Computed values

DFT-PBE run on PtPdNi2Si2 (P3m1) finished: DOS near EF (about ±0.2 eV) = 0.449 states/eV per atom